Calculated properties

DFT (LDA) run on Mo4Se5S3 (Cm), uniaxial strain ∥ [010]: +1% finished: V/N = 19 Å³/atom
DFT-PBE run on Li8TiGeO8 (Amm2) finished: V/N = 10 Å³/atom
DFT-PBEsol run on bismuth tantalate (I41/amd), uniaxial strain ∥ [001]: -2% finished: energy difference ΔE with respect to the unstrained lattice = 3.940 meV/atom, uniaxial stress (+ tensile, − compressive) = -3.988 GPa
DFT-PBE run on Pb5Sn5S6Te4 (Cm) finished: V/N = 30 Å³/atom
DFT-PBE run on Ga2InB3N6 (P3m1) finished: mh* (harmonic average over directions) = 0.983 m_0
SCAN run on In2TeS (P21/m) (remark: doubtful: it includes the strain energy of another functional's geometry) finished: energy difference ΔE with respect to the Fmmm ordered configuration = -9.052 meV/atom
DFT (r2SCAN) run on HfTa2Nb2C5 (Cm) (remark: doubtful: it includes the strain energy of another functional's geometry) finished: formation enthalpy = -0.8 eV per atom
DFT-PBEsol run on Hf2Zr3N5 (R-3m), uniaxial strain ∥ [1-100]: +2.4% finished: V/N = 12 Å³/atom